[DFT (PBEsol)] Co2PdCu3Sn2 (Fmmm): average distance from Pd to its 12 nearest neighbors = 2.699 angstrom
[r2SCAN meta-GGA] Fe5Co3Pd2 (C2/m): average distance from Pd to its 12 nearest neighbors = 2.651 angstrom
[r2SCAN meta-GGA] CrFePd3Pt3 (Amm2): average distance from Pd to its 12 nearest neighbors = 2.749 angstrom
[r2SCAN meta-GGA] WPd2Pt6 (Immm): average distance from Pd to its 12 nearest neighbors = 2.800 angstrom